Computed values

DFT (r2SCAN) predicts that Ta2W3CN4 [P-6m2] (+2% biaxial strain in the (11-20) plane, other dimensions held) (remark: doubtful) has an E(ε) − E(0) of 22.84 meV per atom.
PET-OMAD-S (machine-learned potential) gives a nanosheet of Ta₂PdS₆ (+1.5% in-plane biaxial strain) an E(ε) − E(0) of 4.921 meV per atom and an avg. in-plane σ2D (tension > 0) of 1.584 N/m.